DFT results

PBEsol run on Sr2CdB2O6 (space group C2/m) finished: mean electronic relative permittivity = 3.477, long-wavelength refractive index (mean over directions) = 1.865
r2SCAN run on AlIrZn2 (space group I-4m2) finished: formation energy = -0.43 eV/atom
PBEsol run on ZrRuGa (space group Imma) finished: formation energy = -0.55 eV/atom
PBEsol run on Cu4As (space group I4/m) finished: density of states within about 0.2 eV of the Fermi level = 0.298 states/eV per atom, shear modulus (Hill average) = 38.57 GPa, Young's modulus (Hill average) = 106.2 GPa, elastic constant C11 = 190.6 GPa, elastic constant C12 = 119.1 GPa, elastic constant C13 = 123.3 GPa
rMS-RPBEl run on Hf2ZrN (space group Cmmm), ε_[010] = +1.2%, uniaxial finished: calculated band gap = 0.00 eV
LDA run on Fe2AlB2 MAB phase (remark: doubtful: it includes the strain energy of another functional's geometry) finished: formation energy = -0.48 eV/atom
LDA run on HfTa3P4 (space group Pm-3m) finished: formation energy = -0.69 eV/atom
HSE06 run on Ca4CdCuO6 (space group C2/m) finished: formation energy = -2.15 eV/atom
r2SCAN run on In3GaAl2Sb6 (space group P3m1) finished: lowest optical phonon at the zone centre (negative if imaginary) = 24.82 cm⁻¹, mean lattice thermal conductivity at 300 K = 11.41 W/(m K), lattice thermal conductivity across the c axis at 300 K = 13.64 W/(m K), mean lattice thermal conductivity at 300 K with a single isotope of each element = 11.54 W/(m K)
HSE06 run on Li2CaSiS4 (space group I-42m) finished: calculated smallest direct gap = 3.732 eV
PBEsol run on ZrSn3S7Se (space group R3m) finished: formation energy = -0.66 eV/atom
HSE06 run on BeAl2Te3Se (space group P1) finished: volume = 27.3 Å³/atom
PBEsol run on Ru3Ti2Al (space group P-3m1) finished: bulk modulus = 232 GPa
DD-r2SCANH run on Ag2PtF6 (space group R-3), +1.5% shear strain between [1-100] and [0001] finished: calculated smallest direct gap = 6.228 eV
PBEsol run on LiGeNO (space group R3m) (remark: doubtful) finished: hole mass (harmonic mean over directions) = 1.231 m_e
TM run on Ti2NbMoN2 (space group Imm2) finished: density of states within about 0.2 eV of the Fermi level = 0.880 states/eV per atom
PBEsol+SOC run on Mn8B3C (space group P422) finished: density of states within about 0.4 eV of the Fermi level = 1.060 states/eV per atom
r2SCAN run on TaAlSeCl4 (space group C2) (remark: doubtful) finished: mean electronic relative permittivity = 5.091, long-wavelength refractive index (mean over directions) = 2.256
r2SCAN run on LaEu3Po4 (space group Pm-3m) finished: energy of mixing from EuPo and LaPo in the Fm-3m structure = 7.158 meV/atom, Poisson's ratio (Hill average) = 0.249, longitudinal speed of sound in a polycrystal = 2.915 km/s, transverse speed of sound in a polycrystal = 1.686 km/s, elastic Debye temperature = 166.6 K
HSE06+D3(BJ) run on VSe2 (space group R3m) finished: calculated band gap = 0.57 eV
r2SCAN run on MoTa2NbC4 (space group Pmmm) finished: volume = 11.0 Å³/atom
r2SCAN run on RbBe2F5 (space group C2), sheared by +2.25% between the [001] and [010] axes finished: calculated smallest direct gap = 8.227 eV
r2SCAN run on MnGaSi (space group I4/mmm), -1% biaxial strain in the (001) plane finished: strain normal to the (001) plane = 0.665 %
HSE06 run on WNbMo4 (space group P-3m1) finished: elastic constant C44 = 157.0 GPa, Poisson's ratio (Hill average) = 0.297, longitudinal speed of sound in a polycrystal = 6.232 km/s, transverse speed of sound in a polycrystal = 3.350 km/s, elastic Debye temperature = 443.5 K
r2SCAN run on Cd3Sc3As3Se2S (space group Cm) finished: volume = 28.0 Å³/atom
CHGNet 0.3.0 (machine-learned potential) run on zinc-blende BP (space group F-43m), -2% uniaxial strain along [110] finished: energy relative to the unstrained cell = 0.902 meV/atom, uniaxial stress, positive in tension = -1.150 GPa
HSE06 run on potassium trichloride (space group R-3m) (remark: doubtful: two programs disagree under PBEsol) finished: lattice constant a = 5.086 Å, lattice constant c = 21.35 Å
SevenNet-0+D3(BJ) (machine-learned potential) run on SnAs2O6F2 (space group P-3m1) finished: formation energy = -1.47 eV/atom
MS2 run on strontium aluminosilicate (space group P-3), at the lattice parameters of BaAl2Si2O8 finished: calculated band gap = 5.07 eV
optB88-vdW run on KTlTeSe4 (space group Cm), biaxially strained by +2.4% in the (001) plane finished: calculated smallest direct gap = 0.901 eV
r2SCAN+D3(BJ) run on O (space group C2/m) finished: lattice constant a = 8.281 Å, density = 2.282 g/cm³, β of the conventional cell = 115.0 ° [expt.: O2 (solid): density 1.542 g/cm³ (4.2 K)]
TASK run on Ti2CoAl (space group F-43m) (remark: doubtful) finished: density of states within about 0.2 eV of the Fermi level = 0.632 states/eV per atom, mean Fermi velocity = 2.229 10⁵ m/s, spin polarisation near the Fermi level = 87.20 %, largest spin moment on one atom = 1.510 μB